Simulation summary

Formula, System, Theory, Remark, Result
cubic CaF₂, point defect Taᵢ, HSE06, "a lower state may be missing; spin-orbit coupling matters here, and is left out; less sure for a partly filled d or f shell; the host's gap may be too narrow; this method missed its lab check", (+1/0) charge transition level above the VBM 8.34 eV; (+1/0) charge transition level below the CBM 1.10 eV; (0/−1) charge transition level above the VBM 8.59 eV; (0/−1) charge transition level below the CBM 0.86 eV
extra zinc atom in a borosilicate glass with four B to 15 Si atoms, "cell average, taking the minimum-energy configuration from each cell", r2SCAN+rVV10 on r2SCAN geometries, not checked against measurements; the glass is a bond-switching model, (+2/+1) charge transition level above the VBM 2.20 eV; (+1/0) charge transition level above the VBM 2.31 eV